Formula, Method, Hirshfeld stockholder charge of the first reactant's platinum atom [e], N–O interatomic distance for the bond undergoing reaction in the second reactant [Å], Mayer bond order (MBO) of the reactive N–O bond in the second reactant, Hirshfeld partial charge on N at the reaction site of the second reactant [e]
vapor-phase conversion of PtCl₂(CO)₂ and N₂O to PtOCl₂(CO)₂ and N₂ via oxygen transfer, ωB97X-D3(BJ), 0.33, 1.18, 1.74, 0.22